DFT results

orthorhombic SeO2 (space group P212121) / r2SCAN / lowest optical phonon at the zone centre (negative if imaginary): 44.73 cm⁻¹ / mean electronic relative permittivity: 3.761 / long-wavelength refractive index (mean over directions): 1.939 [experiment: SeO2 (P42/mbc): refractive index 1.76 (at 589 nm)]
tetragonal NbAs (niobium arsenide) (space group I41md), (110) biaxial strain, ε = -1% / vdW-DF3-opt2 / lowest optical phonon at the zone centre (negative if imaginary): 149.1 cm⁻¹
trigonal Hg2Mg4SeTe5 (space group P3m1) / MACE-MPA-0 (machine-learned potential) / lowest optical phonon at the zone centre (negative if imaginary): 17.62 cm⁻¹
hexagonal Ca2LaSi6 (calcium lanthanum silicide) (space group P6/mmm) / PBEsol / lowest optical phonon at the zone centre (negative if imaginary): 77.87 cm⁻¹
tetragonal Mg-Ni-Cu compound Mg4NiCu (space group I422) / PET-OMat-S (machine-learned potential) / lowest optical phonon at the zone centre (negative if imaginary): 100.8 cm⁻¹
orthorhombic Li3Lu2ScPt3Si3 (space group Imm2) / PBEsol / lowest optical phonon at the zone centre (negative if imaginary): 64.32 cm⁻¹
YV2Ga2 (space group I4/mmm), at 5 GPa / HSE06 / lowest optical phonon at the zone centre (negative if imaginary): 148.6 cm⁻¹
hexagonal MoP (molybdenum phosphide) (space group P-6m2), (11-20) biaxial strain, ε = +3% / HSE03 / lowest optical phonon at the zone centre (negative if imaginary): 377.9 cm⁻¹
LaNiO2 (space group P4/mmm), -2.4% biaxial strain in the (001) plane / HSE06 (remark: doubtful) / lowest optical phonon at the zone centre (negative if imaginary): -191.8 cm⁻¹
tetragonal RbKMgH4 (rubidium potassium magnesium hydride) (space group I4mm) / PBEsol / lowest optical phonon at the zone centre (negative if imaginary): 94.81 cm⁻¹ / mean electronic relative permittivity: 3.348 / long-wavelength refractive index (mean over directions): 1.830 / birefringence (extraordinary less ordinary index): -0.040
tetragonal V-Mo-Pd compound V2MoPd (space group P4/mmm) / PET-MAD-S 1.6 (machine-learned potential) / lowest optical phonon at the zone centre (negative if imaginary): 131.3 cm⁻¹
cubic Fe-Ga-Pb compound FeGaPb (space group F-43m) / PBEsol (remark: not the ground state) / lowest optical phonon at the zone centre (negative if imaginary): 131.3 cm⁻¹